First-principles data

Formula & Space group & Case & Theory & Remark & Result \\
\hline
CaPtPdAl2 & P4/nmm & neutral Al-on-Pt antisite, 40-atom cell & OFR2 & - & electronic density of states near the Fermi level (within about 0.4 eV) 0.472 states/eV per atom \\
monoclinic thorium zirconium titanium oxide (ThZrTiO$_6$) & #8 & (010) surface plane, 7.8-Å-thick slab & mBEEF & - & ionisation energy 6.6 eV \\
BeCdGe2As4 & I-4 & neutral As-on-Cd antisite, 32-atom cell, from the pure elements & PBEsol & doubtful & energy of formation 1.7 eV \\
α-AgGaO$_2$ & #166 & bismuth dopant on a silver site, substituted fraction x = 1/13 & PBEsol & doubtful: two programs disagree under PBEsol & highest spin moment of any atom 0.203 μ_B \\
monoclinic ordered WSnS$_{3.5}$Se$_{0.5}$ & #8 & neutral tin on the tungsten site, 36-atom supercell, referenced to the pure elements & r²SCAN & doubtful: a reported test of magnetic order or of stability may not show what is said of it & energy of formation 0.3 eV \\
hexagonal Ba$_5$Ag$_3$ intermetallic & #193 & calcium dopant on a barium site (14-fold site), substituted fraction x = 1/20 & r²SCAN & - & unit-cell parameter a 9.970 Å; length of lattice vector c 7.531 Å; mean dopant-site bond length (CN = 14) 3.782 Å; lattice volume change on a per-atom basis -1.155 % \\
orthorhombic B$_2$NP & #26 & (110) surface plane, 12.5-Å-thick slab & HLE17 & - & calculated minimum vertical band gap 1.825 eV \\
tetragonal ordered Mg$_{0.5}$Zn$_{0.5}$S & #122 & (110) surface plane, 7.8-Å-thick slab & PBEsol & - & electron affinity 3.4 eV \\
orthorhombic ordered In$_{1.5}$Ga$_{0.5}$NAs & #38 & neutral vacancy on the indium sublattice (site 1 of 2), calculated in a cell of 32 atoms & PBEsol & - & electronic density of states near the Fermi level (within about 0.4 eV) 0.237 states/eV per atom \\
tetragonal CaLa$_4$Au$_5$ intermetallic & #123 & (101) surface plane, 10.8-Å-thick slab & r²SCAN & - & surface formation energy 1.0 J/m^2 \\
BaSrSn4O6 & Amm2 & - & HSE06 & - & formation enthalpy -1.8 eV/atom \\
ZrS2 & P21/m & (100) surface, 19.2 Å film & r²SCAN & - & electron affinity 4.8 eV \\
monoclinic ruthenium cobalt nickel germanide (Ru$_2$CoNiGe$_4$) & #8 & (010) surface plane, 9.3-Å-thick slab & HSEsol & - & calculated band gap E$_g$ 0.0 eV \\
MgIrCoAl & F-43m & (110) surface, 8.4 Å film & HSE06 & - & net magnetic moment μ 0.4 μ_B/atom \\
rhombohedral Mg$_3$TiRh$_4$ intermetallic & #166 & (10$\bar{1}$0) surface plane, 5.0-Å-thick slab & HSE06 & doubtful: it includes the strain energy of another functional's geometry & surface formation energy 2.0 J/m^2 \\
CdI2-type Te$_2$Ti & - & zinc dopant on a titanium site, substituted fraction x = 1/9 & optB88-vdW & - & electronic density of states near the Fermi level (within about 0.4 eV) 0.532 states/eV per atom \\
orthorhombic Mg$_8$Pt$_2$Bi$_3$ intermetallic & #65 & neutral vacancy on the platinum sublattice, calculated in a cell of 26 atoms & r²SCAN & - & electronic density of states near the Fermi level (within about 0.4 eV) 0.322 states/eV per atom \\
AgAu3Hg4SeS3 & P1 & - & r2SCANh & - & calculated band gap E$_g$ 1.1 eV \\
Au7Ag3 & P-1 & neutral Au vacancy (site 2 of 4), 30-atom cell, Ag-rich & HSE06 & doubtful: it includes the strain energy of another functional's geometry & energy of formation 0.7 eV \\
rhombohedral Co$_2$Pd$_2$Ni intermetallic & #160 & (11$\bar{2}$0) surface plane, 7.8-Å-thick slab & PBEsol & - & calculated band gap E$_g$ 0.0 eV \\
Cd2GeSe4 & I-42m & (101) surface, 21.0 Å film & SCAN+rVV10 & doubtful: it includes the strain energy of another functional's geometry & surface formation energy 0.3 J/m^2 \\
cubic HfSeTe & #216 & (110) surface plane, 11.0-Å-thick slab & r²SCAN & - & ionisation energy 5.3 eV \\
tetragonal PtNi$_4$ intermetallic & #87 & neutral vacancy on the platinum sublattice, calculated in a cell of 30 atoms & HSE06 & doubtful: the cells may be in different spin or electronic states, so their differences needn't come from the stated change & electronic density of states near the Fermi level (within about 0.4 eV) 0.316 states/eV per atom; spin polarization around the Fermi energy -35.91 %; total spin magnetic moment of the cell 23.77 μ_B; highest spin moment of any atom 1.111 μ_B \\
monoclinic As$_5$Bi$_3$Se$_{12}$ & #6 & - & LDA & - & electron band mass 0.27 mₑ \\